First-principles data

Task: estimate the DFT (r2SCAN) result for Ag3MgY2 in #164.
Answer: mean atoms-in-molecules (AIM) charge on Y 1.63 e, mean atoms-in-molecules (AIM) charge on Mg 1.45 e and mean atoms-in-molecules (AIM) charge on Ag -1.57 e

Task: estimate the DFT (r2SCAN) result for GaCu2Sr2 in #71.
Answer: mean atoms-in-molecules (AIM) charge on Sr 1.27 e, mean atoms-in-molecules (AIM) charge on Cu -0.84 e and mean atoms-in-molecules (AIM) charge on Ga -0.85 e

Q: What does DFT (r2SCAN) give for ordered Mg0.5Zn0.5Ni in #123?
A: The mean atoms-in-molecules (AIM) charge on Mg is 1.58 e, the mean atoms-in-molecules (AIM) charge on Ni is -0.74 e and the mean atoms-in-molecules (AIM) charge on Zn is -0.10 e.

Q: What does DFT (r2SCAN) give for SnNi2Y4Ge4 in #12?
A: The mean atoms-in-molecules (AIM) charge on Y is 1.61 e, the mean atoms-in-molecules (AIM) charge on Ni is -0.58 e, the mean atoms-in-molecules (AIM) charge on Sn is -0.81 e and the mean atoms-in-molecules (AIM) charge on Ge is -1.12 e.

Task: estimate the r²SCAN+rVV10 result for In4CdAs4S in #160.
Answer: mean atoms-in-molecules (AIM) charge on Cd 0.82 e, mean atoms-in-molecules (AIM) charge on In 0.87 e, mean atoms-in-molecules (AIM) charge on As -0.83 e and mean atoms-in-molecules (AIM) charge on S -0.95 e

Q: What does DFT (r2SCAN) give for CuAsF6 in #225?
A: The mean atoms-in-molecules (AIM) charge on Cu is 1.09 e, the mean atoms-in-molecules (AIM) charge on As is 3.08 e and the mean atoms-in-molecules (AIM) charge on F is -0.70 e.

Task: estimate the r²SCAN+rVV10 result for KHSO5·H2O in #15.
Answer: mean atoms-in-molecules (AIM) charge on K 0.90 e, mean atoms-in-molecules (AIM) charge on H 0.64 e, mean atoms-in-molecules (AIM) charge on S 3.97 e and mean atoms-in-molecules (AIM) charge on O -1.13 e

Q: What does DFT (r2SCAN) give for GaCu2IrSc4 in #166?
A: The mean atoms-in-molecules (AIM) charge on Sc is 1.52 e, the mean atoms-in-molecules (AIM) charge on Ir is -2.45 e, the mean atoms-in-molecules (AIM) charge on Cu is -1.08 e and the mean atoms-in-molecules (AIM) charge on Ga is -1.48 e.

Task: estimate the r²SCAN+U result for CsInNpF6 in P312.
Answer: mean atoms-in-molecules (AIM) charge on Cs 0.94 e, mean atoms-in-molecules (AIM) charge on In 0.95 e, mean atoms-in-molecules (AIM) charge on Np 2.77 e and mean atoms-in-molecules (AIM) charge on F -0.78 e

Q: What does DFT (r2SCAN) give for PdRh2Hf3 in #65?
A: The mean atoms-in-molecules (AIM) charge on Hf is 1.60 e, the mean atoms-in-molecules (AIM) charge on Rh is -1.67 e and the mean atoms-in-molecules (AIM) charge on Pd is -1.48 e.

Task: estimate the r²SCAN+U+rVV10 result for Na2Co(H2P2O7)2·4H2O in P21/m.
Answer: mean atoms-in-molecules (AIM) charge on Na 0.90 e, mean atoms-in-molecules (AIM) charge on Co 1.50 e, mean atoms-in-molecules (AIM) charge on H 0.64 e, mean atoms-in-molecules (AIM) charge on P 3.87 e and mean atoms-in-molecules (AIM) charge on O -1.47 e

Task: estimate the DFT (r2SCAN) result for TiCo3Al2 in Cmmm.
Answer: mean atoms-in-molecules (AIM) charge on Ti 1.37 e, mean atoms-in-molecules (AIM) charge on Co -1.67 e and mean atoms-in-molecules (AIM) charge on Al 1.82 e